r²SCAN run on tetragonal TaIrNiZn (I-4m2) (remark: doubtful: two programs disagree under PBEsol) finished: ρ_0λ along c = 87.66 10⁻¹⁶ Ω m²
r²SCAN run on triclinic Cu2InGaTe2Se2 (P1) finished: electron band mass = 0.06 mₑ